DFT results

Formula  Space group  Method  Calculated minimum vertical band gap [eV]
BaMg2PAs  P3m1  DFT-HSE06  2.435